Compound	Case	Functional	Remark	Result
bare monoclinic ZrO2(-111)	N atom (bonded to 2 H and C, and to Zr of the surface; donating an H bond to O) of intact adsorbed aniline, coverage 0.75 per nm²	HSE06 ΔSCF on r2SCAN+rVV10 geometries	not checked against measurements	core-level N 1s binding-energy shift (relative to N bonded to 2 H and C in gaseous aniline) 0.07 eV
SiO2 on Si3N4 (model 2)	N atom (bonded to 3 Si at 1.70 to 1.75 Å; 6.5 Å into the amorphous Si3N4 from the interface) in a stack	PBEsol ΔSCF on HSE06 geometries	atoms' shifts narrowly missed their lab check; one small model of the interface	core-level N 1s binding-energy shift (relative to the mean line inside the amorphous Si3N4) 0.29 eV; initial-state part of the N 1s shift (relative to the mean line inside the amorphous Si3N4) 0.32 eV; final-state (screening) part of the N 1s shift (relative to the mean line inside the amorphous Si3N4) -0.03 eV